First-principles data

single tin atom substituted into the molybdenum lattice 2.1 Å beneath the (110) face by rev-vdW-DF2 (remark: this method missed its lab check on pure metals) → ΔE_sub for host + α-Sn(s) → Sn-substituted host + Mo(s) 0.90 eV, segregation energy relative to the equivalent site 4.4 Å below the surface (negative if this site is favored) 0.24 eV
As-substituted Ru(0001) (one host atom replaced in the top layer) by RPBE on rescaled rev-vdW-DF2 geometries (remark: the same calculation in rev-vdW-DF2 missed its lab check on pure metals) → substitution energy of As for Ru (As referenced to gas-phase AsH3 minus 3/2 H2, Ru to solid Ru) -1.69 eV, segregation energy relative to the equivalent site 4.2 Å below the surface (negative if this site is favored) -2.17 eV
P-substituted Ir(100) (one host atom replaced in the top layer), relaxed P position: off-site by rev-vdW-DF2 (remark: this method missed its lab check on pure metals; the real surface reconstructs, unlike this one) → substitution energy of P for Ir (P referenced to gas-phase PH3 minus 3/2 H2, Ir to solid Ir) -1.97 eV, segregation energy relative to the equivalent site 3.8 Å below the surface (negative if this site is favored) -3.10 eV
Si-terminated NbSi2(10-12) slab with Cl substituted at one Si site 4.1 Å below the surface by RPBE on rescaled rev-vdW-DF2 geometries (remark: the same calculation in rev-vdW-DF2 missed its lab check on pure metals) → reaction energy for substituting Cl for Si, consuming HCl(g) and yielding ½ H2(g) and Si(s) 3.44 eV
Cl_Si in TiSi2(111) (C54 phase, Si termination, depth 4.4 Å), crystal axes a, b, c in order of increasing length by r2SCAN+rVV10 on rescaled rev-vdW-DF2 geometries (remark: the same calculation in rev-vdW-DF2 missed its lab check on pure metals; the clean surface is partly reconstructed) → reaction energy for substituting Cl for Si, consuming HCl(g) and yielding ½ H2(g) and Si(s) 2.17 eV
Hf in place of one Rh atom 5.2 Å below the Rh(110) surface by BEEF-vdW on rescaled rev-vdW-DF2 geometries (remark: the same calculation in rev-vdW-DF2 missed its lab check on pure metals) → formation energy of substitutional Hf on the Rh site (referenced to the elemental solids) -2.56 eV
single manganese atom substituted into the tantalum lattice 2.2 Å beneath the (110) face by rev-vdW-DF2 (remark: this method missed its lab check on pure metals; a lower magnetic state may have been missed) → substitution energy relative to an isolated Mn atom and bulk Ta -3.87 eV
B in place of one Al atom 2.1 Å below the Al/Co-terminated CoAl(110) surface by RPBE on rescaled rev-vdW-DF2 geometries (remark: the same calculation in rev-vdW-DF2 missed its lab check on pure metals) → substitution energy of B for Al (B referenced to gas-phase BH3 minus 3/2 H2, Al to solid Al) 0.72 eV, segregation energy relative to the equivalent site 4.1 Å below the surface (negative if this site is favored) -0.37 eV
N in place of one Si atom 2.3 Å below the Mo/Si-terminated tetragonal MoSi2(110) surface, N relaxes off the site by rev-vdW-DF2 (remark: this method missed its lab check on pure metals) → substitution energy of N for Si (N referenced to gas-phase NH3 minus 3/2 H2, Si to solid Si) 3.44 eV, segregation energy relative to the equivalent site 4.5 Å below the surface (negative if this site is favored) -0.38 eV
single iridium atom substituted into the tungsten lattice 2.2 Å beneath the (110) face by r2SCAN+rVV10 on rescaled rev-vdW-DF2 geometries (remark: the same calculation in rev-vdW-DF2 missed its lab check on pure metals) → formation energy of substitutional Ir on the W site (referenced to the elemental solids) 0.81 eV, segregation energy relative to the equivalent site 4.4 Å below the surface (negative if this site is favored) 0.04 eV
P-substituted Ti(0001) (one host atom replaced in the top layer) by BEEF-vdW on rescaled rev-vdW-DF2 geometries (remark: the same calculation in rev-vdW-DF2 missed its lab check on pure metals; magnetic, but relaxed without spin) → substitution energy of P for Ti (P referenced to gas-phase PH3 minus 3/2 H2, Ti to solid Ti) -2.94 eV, segregation energy relative to the equivalent site 4.5 Å below the surface (negative if this site is favored) -0.88 eV
I_Rh substitutional defect 0.5 Å beneath the Si-terminated MnP-type RhSi(011) surface, c > a > b cell setting, I does not stay on the site when relaxed by rev-vdW-DF2 (remark: this method missed its lab check on pure metals) → reaction energy for substituting I for Rh, consuming HI(g) and yielding ½ H2(g) and Rh(s) 0.39 eV